DFT results

Task: estimate the PBEsol result for B incorporated on the Al sublattice (B_{Al}) in zinc-blende aluminum phosphide (neutral charge state).
Answer: B self-force constant (same in all directions) 11.1 eV/Å²

Task: estimate the r²SCAN result for B incorporated on the Mg sublattice (B_{Mg}) in periclase (magnesium oxide) (net charge +1, off-centre B in the optimised geometry).
Answer: on-site spring constant k_min of boron in the most compliant direction 16.6 eV/Å², on-site force constant of B along the intermediate principal axis 41.2 eV/Å² and largest eigenvalue of the on-site force-constant matrix of B 41.2 eV/Å²